{"formula": "Mg2In2S2Se3", "sg": "#164", "xc": "HSE06+D3", "theoretical smallest direct gap [eV]": 1.640}
{"formula": "Ag2HfCl2Br4", "sg": "#12", "xc": "rSCAN", "theoretical smallest direct gap [eV]": 2.657}